Computed values

α-cristobalite SiO2 (101) with silanol number αOH = 4.9 nm⁻² (single silanols), Si atom (in C3H9O4Si; bonded to 2 O and C, and to O of the surface) of the adsorbed product of the step O-SiMe2(OMe)* + O3 → O-SiMe(OMe)(OOOMe)* (earlier: SiMe2(OMe)2 binds at O-H and loses OMe as MeOH), adsorbed at a surface density of 0.61 × 10¹⁴ per cm² by HSE06 ΔSCF on r²SCAN+rVV10 geometries (remark: not checked against measurements; the product may have lower forms) => core-level Si 2p3/2 binding-energy shift (relative to Si bonded to 2 O and 2 C in gaseous SiMe2(OMe)2) 1.35 eV
non-crystalline HfO2 carrying 6.7 OH per nm² of surface, Si atom (bonded to 2 Cl, and to O of the surface) of intact adsorbed SiCl2, adsorbed at a surface density of 0.84 × 10¹⁴ per cm² by r²SCAN ΔSCF on r²SCAN+rVV10 geometries (remark: not checked against measurements; one small patch, and a learned potential made the glass; a bond of the surface opens) => Si 2p3/2 core-level shift with respect to Si bound to 2 Cl atoms in gaseous SiCl2 -3.93 eV, initial-state contribution to the Si 2p3/2 core-level shift relative to Si bonded to 2 Cl in gas-phase SiCl2 -2.29 eV, Si 2p3/2 final-state shift (screening part only) vs. Si bonded to 2 Cl in SiCl2(g) -1.64 eV